According to r²SCAN, interstitial B at the coincidence interface of NiAl(110) with Si-terminated 3C-SiC(111) (solute at its lowest-energy site, one per 1.16 nm², with SiC strained 1.4% and -0.6% to fit a 10:14 surface-cell match at 10.9° rotation) (remark: an idealized interface, with no sites tried inside the SiC) has a smallest B-C spacing around the B solute of 1.67 Å, a smallest B-Ni spacing around the B solute of 2.00 Å, a smallest B-Si spacing around the B solute of 2.05 Å, a smallest B-Al spacing around the B solute of 2.22 Å, a q<sub>Bader</sub> of the B solute of -0.37 e and a Voronoi polyhedral volume of the B solute atom of 8.7 Å^3.